Calculated properties

DFT-r2SCAN predicts that Li2IrSi3 (space group P6_3/mmc) has a volume per atom of 14 Å³/atom.
r2SCAN, from the Fermi surface gives La3Cu4 (space group Immm) a mean intraband plasma frequency of 3.22 eV.
r2SCAN+rVV10 predicts that Sc7Cu2Te2 (space group Imm2) has a formation enthalpy of -0.6 eV per atom.
DFT-r2SCAN predicts that the (110) surface of V6NiSi (space group Pm-3) has a surface energy of 2.8 J/m^2.
DFT-r2SCAN predicts that Ag2HgSiSe3S (space group Cm) has a volume per atom of 25 Å³/atom.
DFT-r2SCAN predicts that Bi8CoV7O32 (space group P1) has a volume per atom of 13 Å³/atom.
DFT-PBEsol predicts that the HfVGe (114) surface (space group I4/mmm) has a work function φ of 4.0 eV.
the study of doping limits (r2SCAN, against HSE06's band edges) predicts that YAG (yttrium aluminum garnet) (space group Ia-3d) has an n-type doping limit below the conduction band minimum of -0.16 eV and a p-type Fermi-level pinning energy above the valence-band maximum of 0.84 eV.